Crystal; Space group; Theory; Elastic constant C44 [GPa]; Poisson's ratio (Hill average)
Co2IrLa; C2/m; SevenNet-0 (machine-learned potential); 14.02; 0.392